First-principles data

At the DFT-PBEsol level, K₂SnBr₆ [#225] (keeping the K₂SnCl₆ lattice) shows a mean electron mass of 0.19 electron masses.
At the TASK level, PbCO₃ [#59] (8 GPa) shows a mean electron mass of 1.28 electron masses.